Ga-Zn-O in the amorphous phase (Ga:Zn at. ratio 1:1), Ga atom (bonded to 4 O at 1.84 to 1.92 Å), melt-quench model no. 3, without defects by DFT-r2SCAN (remark: such values missed their lab check; a learned potential made the glass) -> quadrupole coupling C_Q of ⁷¹Ga 13.1 MHz, field-gradient asymmetry η 0.32
bare (110)-oriented Mo, band of the Si-C stretch of CH3 bonded to Si (one mode per cell) at the reacting site after the step SiHMe3 → SiMe3* + H*, cell area 1.1 nm² by r2SCAN+rVV10 (remark: such values missed their lab check in r2SCAN+rVV10; the product may have lower forms) -> harmonic wavenumber 665 cm-1
polar orthorhombic (Pca21) HfO₂ with Sr on 3.12% of the cation sites and Nb on 6.25% of the cation sites, σ = 0, Hf₂₉Nb₂SrO₆₄ SQS (one configuration), monodomain, direction 1 = longest axis, direction 3 = +P defined from the fluorite structure by DFT-r2SCAN (remark: not checked against measurements) -> piezoelectric constant d33 -1.5 pm/V, piezoelectric constant d31 -4.8 pm/V, piezoelectric constant d32 -1.8 pm/V, piezoelectric constant d15 -3.3 pm/V, piezoelectric constant d24 7.9 pm/V, piezoelectric constant d33,f of a clamped film (along c) -3.36 pm/V
perovskite BaTiO₃ with 2 Er substituting for Ti and 1 O vacancy per 8 formula units, lowest-energy configuration found, zero stress, space group P1, pseudocubic axes with a ≤ b ≤ c by PBEsol on r2SCAN+rVV10 geometries (remark: not checked against measurements) -> mean Born effective charge of Ti along a 5.47 e, mean Born effective charge of Ti along b 5.47 e, mean Born effective charge of Ti along c 4.87 e, mean Born effective charge of O along a -2.78 e, mean Born effective charge of O along b -2.79 e, mean Born effective charge of O along c -2.69 e
Rh(acac)(CO)2 adsorbed on Rh(211) precovered with 7.3 CO per nm², 1.78 nm² cell, acac: acetylacetonate by RPBE//rev-vdW-DF2 (remark: the same calculation in rev-vdW-DF2 missed its lab check on clean surfaces; an adsorbed state may be short-lived; it binds differently on the clean surface) -> change in adsorption energy from the clean surface (positive if weaker) 3.19 eV
Ga-Zn-O in the amorphous phase (Ga:Zn at. ratio 2:1), Ga atom (bonded to 4 O; to 5 O without the defect; 2.41 Å from the defect) at an O vacancy with one H 2.2 Å away (charge -1; as H on metal; the missing O was bonded to 2 Ga and 1 Zn; the metals nearest to the vacant site are Ga at 1.2 Å, Zn at 1.9 Å, Ga at 2.4 Å, Ga at 2.7 Å and Zn at 3.1 Å) by LAK on r2SCAN geometries (remark: such values missed their lab check; a learned potential made the glass; metals trap two of the electrons) -> quadrupole coupling C_Q of ⁷¹Ga 17.3 MHz
polar orthorhombic (Pca21) Hf0.25Zr0.75O2 with Ga on 6.25% of the cation sites and compensating vacancies on 1.56% of the O sites, stress-free, one quasi-random Zr23Hf7Ga2O63 cell, uniform polarization reversal with oxygen crossing the cation planes, through Pbcm by DFT-r2SCAN (remark: the same calculation in r2SCAN+rVV10 missed its lab check; real films switch at far lower fields) -> intrinsic coercive field from the path's steepest slope (forward) 16.2 MV/cm, intrinsic coercive field from the path's steepest slope (backward) 14.2 MV/cm
reaction N₂H₄* → NH₂NH* + H* on Ru(0001) precovered with 1.3 DMBD per nm², 1.59 nm² cell, dmbd: 2,3-dimethylbutadiene by harmonic transition-state theory on RPBE//rev-vdW-DF2 (remark: any barrier to entering the layer is left out) -> log10 of the reaction probability per collision from the gas (300 °C, if the layer doesn't block it) -6.3